Simulation summary

| Crystal | Symmetry | Method | net spin moment [μ_B/atom] |
|---|---|---|---|
| MnFe7 | Im-3m | DFT-r2SCAN | 2.77 |